Computed values

SevenNet-l3i5+D3(BJ) (machine-learned potential) run on Hg2 Se4 Te1 Zn3 (R3m), +0.5% (0001) biaxial strain finished: minimum optical phonon frequency ω_min at the Γ point (imaginary modes negative) = 17.04 cm^-1
PBEsol+DMFT run on AuNi5Sn2 (I4/mmm) finished: maximum dynamically screened moment of a d shell in the paramagnetic state = 0.082 Bohr magnetons, maximum instantaneous local moment of a d shell = 0.998 Bohr magnetons, quasiparticle mass enhancement = 1.478
PET-OMat-S (machine-learned potential) run on AsTe (I4/mmm) finished: formation energy from the elements = 0.08 eV per atom
PBEsol run on Ru5Si (Cmmm) finished: N(E) within ~0.2 eV of E_F = 1.016 states/eV per atom
HSE06 run on Cl6 K2 La1 Rb1 (R3), +1.5% uniaxial deformation along [0001] finished: computed VBM–CBM gap = 6.65 eV
r2SCAN+rVV10 run on Cd2 O6 P1 Y1 (R-3) finished: formation energy from the elements = -2.25 eV per atom
B3LYP+SOC run on La1 Nb1 O6 Sr2 (R-3) finished: computed VBM–CBM gap = 5.12 eV
HSE12 run on InAlS2 (Pnma) finished: computed minimum direct band gap = 1.822 eV